reaction in which ClO⁻ in water oxidizes the silicon–silicon bond of the Si model cluster SiH2(SiH3)-SiH3, 3 further explicit waters, etchant at 1 mol/L, multistep oxidation by ωB97M-V/SMD//B3LYP-D4 (remark: this method missed its lab check) => ΔEel(separated reactants → reactant complex) -28.6 kJ/mol, Eel(TS1, Si-O formation) − Eel(separated reactants) -10.0 kJ/mol, electronic energy of the intermediate (IM, adduct) relative to the separated-reactant asymptote -16.2 kJ/mol, electronic energy of the second transition state relative to the separated reactants (Si-O forms, Si-Si breaks and O-Cl breaks) -1.4 kJ/mol, electronic energy ΔE of the product complex referenced to the free reactants -520.7 kJ/mol
a-In–Ga–Zn–O with cation ratio In:Ga:Zn = 1:3:2, O atom (bonded to 4 Zn; 2.89 Å from the defect) at interstitial H (charge -1; as a hydroxyl; nearest metals Ga at 2.4 Å, Ga at 2.5 Å, Zn at 2.6 Å, Zn at 2.7 Å and In at 2.8 Å) by LAK on r2SCAN geometries (remark: such values missed their lab check; a learned potential made the glass; metals trap two of the electrons, and in HSE06 such forms are almost never as stable as charge +1) => oxygen-17 quadrupolar coupling C_Q -2.05 MHz